First-principles data

| formula | symmetry | system | functional | remark | result | experiment |
|---|---|---|---|---|---|---|
| calcite-type vanadium(III) borate | - | temperature: 300, grain: 50 | Boltzmann equation in PET-OMat, on a structure that the potential relaxed and DFT didn't | without scattering by spins | isotropic average of the lattice thermal conductivity κl at 300 K from MLP-based BTE calculations 30.94 W m⁻¹ K⁻¹; maximum directional lattice thermal conductivity κ_lat at T = 300 K (BTE with MLIP force constants) 31.75 W m⁻¹ K⁻¹; κL along the lowest-κ direction at 300 K (MLIP, BTE) 29.32 W m⁻¹ K⁻¹; ratio of κL along the most conductive direction to that along the least conductive at 300 K (Boltzmann transport, ML interatomic potential) 1.08; κL,avg (300 K, isotopically pure, BTE, MLIP) 31.22 W m⁻¹ K⁻¹; a-axis lattice thermal conductivity at 300 K (BTE, machine-learned potential) 31.75 W m⁻¹ K⁻¹ | - |
| monoclinic Mg2GeSiN4 | Pc | temperature: 300 | Boltzmann equation in PET-MAD, on a structure that the potential relaxed and DFT didn't | - | isotropic average of the lattice thermal conductivity κl at 300 K from MLP-based BTE calculations 49.99 W m⁻¹ K⁻¹; maximum directional lattice thermal conductivity κ_lat at T = 300 K (BTE with MLIP force constants) 52.92 W m⁻¹ K⁻¹; κL along the lowest-κ direction at 300 K (MLIP, BTE) 47.57 W m⁻¹ K⁻¹; ratio of κL along the most conductive direction to that along the least conductive at 300 K (Boltzmann transport, ML interatomic potential) 1.11; κL,avg (300 K, isotopically pure, BTE, MLIP) 53.55 W m⁻¹ K⁻¹; mean relative phonon linewidth at 300 K (BTE, machine-learning potential) 0.44 % | - |
| orthorhombic Al2SiO5 | Pnma | temperature: 300 | Boltzmann equation in PET-MAD, on a structure that the potential relaxed and DFT didn't | - | isotropic average of the lattice thermal conductivity κl at 300 K from MLP-based BTE calculations 17.14 W m⁻¹ K⁻¹; maximum directional lattice thermal conductivity κ_lat at T = 300 K (BTE with MLIP force constants) 24.68 W m⁻¹ K⁻¹; κL along the lowest-κ direction at 300 K (MLIP, BTE) 13.15 W m⁻¹ K⁻¹; ratio of κL along the most conductive direction to that along the least conductive at 300 K (Boltzmann transport, ML interatomic potential) 1.88; κL,avg (300 K, isotopically pure, BTE, MLIP) 17.18 W m⁻¹ K⁻¹; mean relative phonon linewidth at 300 K (BTE, machine-learning potential) 0.88 % | thermal conductivity = 9.09 W/(m K) (sillimanite, polycrystal, 298 K) |
| orthorhombic CuNiMnO4 | Imma | temperature: 300 | Boltzmann equation in PET-OMat, on a structure that the potential relaxed and DFT didn't | without scattering by spins | isotropic average of the lattice thermal conductivity κl at 300 K from MLP-based BTE calculations 6.54 W m⁻¹ K⁻¹; maximum directional lattice thermal conductivity κ_lat at T = 300 K (BTE with MLIP force constants) 7.56 W m⁻¹ K⁻¹; κL along the lowest-κ direction at 300 K (MLIP, BTE) 5.52 W m⁻¹ K⁻¹; ratio of κL along the most conductive direction to that along the least conductive at 300 K (Boltzmann transport, ML interatomic potential) 1.37; κL,avg (300 K, isotopically pure, BTE, MLIP) 6.59 W m⁻¹ K⁻¹; a-axis lattice thermal conductivity at 300 K (BTE, machine-learned potential) 5.52 W m⁻¹ K⁻¹ | - |
| MnHfCl6 | P-31c | temperature: 300 | Boltzmann equation in PET-OMat, on a structure that the potential relaxed and DFT didn't | without scattering by spins | isotropic average of the lattice thermal conductivity κl at 300 K from MLP-based BTE calculations 1.33 W m⁻¹ K⁻¹; maximum directional lattice thermal conductivity κ_lat at T = 300 K (BTE with MLIP force constants) 1.89 W m⁻¹ K⁻¹; κL,avg (300 K, isotopically pure, BTE, MLIP) 1.34 W m⁻¹ K⁻¹ | - |
| CuIn3Sb2Te2 | P-4m2 | temperature: 300 | Boltzmann equation in PET-MAD, on a structure that the potential relaxed and DFT didn't | - | isotropic average of the lattice thermal conductivity κl at 300 K from MLP-based BTE calculations 8.27 W m⁻¹ K⁻¹; maximum directional lattice thermal conductivity κ_lat at T = 300 K (BTE with MLIP force constants) 8.77 W m⁻¹ K⁻¹; κL along the lowest-κ direction at 300 K (MLIP, BTE) 7.29 W m⁻¹ K⁻¹; ratio of κL along the most conductive direction to that along the least conductive at 300 K (Boltzmann transport, ML interatomic potential) 1.20; κL,avg (300 K, isotopically pure, BTE, MLIP) 8.35 W m⁻¹ K⁻¹; mean relative phonon linewidth at 300 K (BTE, machine-learning potential) 1.18 % | - |
| benitoite-type barium zirconium trisilicate | - | temperature: 300 | Boltzmann equation in PET-MAD, on a structure that the potential relaxed and DFT didn't | - | isotropic average of the lattice thermal conductivity κl at 300 K from MLP-based BTE calculations 1.90 W m⁻¹ K⁻¹; κL,avg (300 K, isotopically pure, BTE, MLIP) 1.95 W m⁻¹ K⁻¹; mean relative phonon linewidth at 300 K (BTE, machine-learning potential) 2.40 %; coherence fraction κC/κL at 300 K (MLIP, BTE) 21.00 %; Γ_4ph/Γ_total of heat-carrying modes (300 K, BTE, ML potential) 8.0 %; cutoff MFP giving half of the total lattice thermal conductivity at 300 K by the BTE with a machine-learned force field 6.6 nm | - |
| ZrTe4 | P4/mcc | temperature: 300 | Boltzmann equation in PET-MAD, on a structure that the potential relaxed and DFT didn't | without scattering by electrons; metallic, and in good metals electrons carry most of the heat; the lattice part leaves out scattering by electrons, so may be too high | isotropic average of the lattice thermal conductivity κl at 300 K from MLP-based BTE calculations 4.23 W m⁻¹ K⁻¹; maximum directional lattice thermal conductivity κ_lat at T = 300 K (BTE with MLIP force constants) 5.78 W m⁻¹ K⁻¹; κL along the lowest-κ direction at 300 K (MLIP, BTE) 3.46 W m⁻¹ K⁻¹; ratio of κL along the most conductive direction to that along the least conductive at 300 K (Boltzmann transport, ML interatomic potential) 1.67; κL,avg (300 K, isotopically pure, BTE, MLIP) 4.30 W m⁻¹ K⁻¹; a-axis lattice thermal conductivity at 300 K (BTE, machine-learned potential) 3.46 W m⁻¹ K⁻¹ | - |
| Ga4Cr2O9 | P-3c1 | temperature: 300 | Boltzmann equation in PET-OMat, on a structure that the potential relaxed and DFT didn't | - | isotropic average of the lattice thermal conductivity κl at 300 K from MLP-based BTE calculations 9.69 W m⁻¹ K⁻¹; κL,avg (300 K, isotopically pure, BTE, MLIP) 9.91 W m⁻¹ K⁻¹; mean relative phonon linewidth at 300 K (BTE, machine-learning potential) 1.64 %; coherence fraction κC/κL at 300 K (MLIP, BTE) 5.79 %; Γ_4ph/Γ_total of heat-carrying modes (300 K, BTE, ML potential) 7.2 %; cutoff MFP giving half of the total lattice thermal conductivity at 300 K by the BTE with a machine-learned force field 47.1 nm | - |
| orthorhombic MgCoSiO4 | Pnma | temperature: 300 | Boltzmann equation in PET-OMat, on a structure that the potential relaxed and DFT didn't | - | isotropic average of the lattice thermal conductivity κl at 300 K from MLP-based BTE calculations 5.45 W m⁻¹ K⁻¹; maximum directional lattice thermal conductivity κ_lat at T = 300 K (BTE with MLIP force constants) 6.65 W m⁻¹ K⁻¹; κL along the lowest-κ direction at 300 K (MLIP, BTE) 3.47 W m⁻¹ K⁻¹; ratio of κL along the most conductive direction to that along the least conductive at 300 K (Boltzmann transport, ML interatomic potential) 1.91; κL,avg (300 K, isotopically pure, BTE, MLIP) 5.48 W m⁻¹ K⁻¹; mean relative phonon linewidth at 300 K (BTE, machine-learning potential) 1.97 % | - |
| orthorhombic diarsenic pentoxide | - | temperature: 300 | Boltzmann equation in PET-MAD, on a structure that the potential relaxed and DFT didn't | - | isotropic average of the lattice thermal conductivity κl at 300 K from MLP-based BTE calculations 6.01 W m⁻¹ K⁻¹; maximum directional lattice thermal conductivity κ_lat at T = 300 K (BTE with MLIP force constants) 11.92 W m⁻¹ K⁻¹; κL along the lowest-κ direction at 300 K (MLIP, BTE) 2.63 W m⁻¹ K⁻¹; ratio of κL along the most conductive direction to that along the least conductive at 300 K (Boltzmann transport, ML interatomic potential) 4.54; κL,avg (300 K, isotopically pure, BTE, MLIP) 6.02 W m⁻¹ K⁻¹; mean relative phonon linewidth at 300 K (BTE, machine-learning potential) 1.39 % | - |
| β-boric oxide | Cmc2_1 | temperature: 300 | Boltzmann equation in PET-MAD, on a structure that the potential relaxed and DFT didn't | - | isotropic average of the lattice thermal conductivity κl at 300 K from MLP-based BTE calculations 102.57 W m⁻¹ K⁻¹; maximum directional lattice thermal conductivity κ_lat at T = 300 K (BTE with MLIP force constants) 111.18 W m⁻¹ K⁻¹; κL along the lowest-κ direction at 300 K (MLIP, BTE) 92.04 W m⁻¹ K⁻¹; ratio of κL along the most conductive direction to that along the least conductive at 300 K (Boltzmann transport, ML interatomic potential) 1.21; κL,avg (300 K, isotopically pure, BTE, MLIP) 105.21 W m⁻¹ K⁻¹; mean relative phonon linewidth at 300 K (BTE, machine-learning potential) 0.36 % | B2O3 (amorphous): thermal conductivity = 0.58 W/(m K) (300 K) |